First-principles data

We ran r2SCANh on montroydite (HgO) (space group Pnma) and found that its net moment is 0.00 μB/atom.

We ran an independent-particle absorption spectrum (r2SCAN+rVV10, shifted to HSE06's gap) on Mg3ZnO4 (space group Pm-3m) (remark: by direct transitions alone, 1.11 eV above the indirect gap) and found that its photon energy at which absorption reaches 1 per μm is 5.37 eV.

We ran DFT (r2SCAN) on BaPtZn3 (space group No. 74) and found that its energy of formation is -0.52 eV/atom.

When the (001) surface of MnCr2S4 (space group C2/m) is calculated with DFT (r2SCAN), the surface energy is 0.50 J/m2.

We ran r2SCAN, from the Fermi surface on Li3Al2 (space group No. 166) and found that its mean plasma frequency is 5.37 eV.

When Ca4S3 (space group No. 166) is calculated with r2SCAN+rVV10, the energy of formation is -2.09 eV/atom.

We ran DFT (r2SCAN) on the MgRhSb (100) surface (space group No. 216) and found that its work function is 3.99 eV.

We ran r2SCAN+rVV10 on Y3CBi (space group No. 221) and found that its volume is 23.5 Å³/atom.